Simulation summary

Compound  Case  Theory  Remark  Result
model SiOCH: methylated a-SiO2, 2.8 Si-CH3 nm⁻², 1.4 OH nm⁻²  reaction OH* + imidazole → N2C3H3* + H2O, 1.45 nm² supercell, gas pressure 10 Pa  transition-state theory on ωB97M-V//r²SCAN+rVV10  not checked against measurements; one patch of a glass that a learned potential made; the slab may have a lower form  E_a for desorption of the gaseous product (Arrhenius, 250 °C) 0.38 eV; log10 k_des (k_des in s⁻¹) for the gaseous product at 250 °C 11.4
CH3C(CH2)N* → CH3CN* + CH2* on Si-terminated CoSi2(111)  -  optB88-vdW//rev-vdW-DF2  not checked against measurements  surface reaction energy ΔE, each adsorbate in its own cell 0.82 eV
gaseous zirconium tetrachloride (ZrCl4)  Cl atom (bonded to Zr; one of 4 alike), free gas-phase molecule  RPBE ΔSCF on r²SCAN+rVV10 geometries  its lab check passed, but lacked some of these elements  Cl 2p3/2 core ionization energy (vacuum-level reference, calibrated using one measured peak) 205.90 eV; Cl 2p3/2 binding energy minus that of Cl bonded to H in gaseous HCl -1.49 eV
amorphous Si3N4 with 4.3×10¹⁴ cm⁻² NH2 and 4.3×10¹⁴ cm⁻² NH  methoxo(methyl)bis(methylcyclopentadienyl)hafnium adsorbed, 1.16 nm² supercell, gas pressure 10 Pa  transition-state theory on r²SCAN+rVV10  not checked against measurements; one patch of a glass that a learned potential made; the slab has a lower form  log10 of the equilibrium fractional coverage by the intact molecule at 250 °C, ignoring reactions -6.6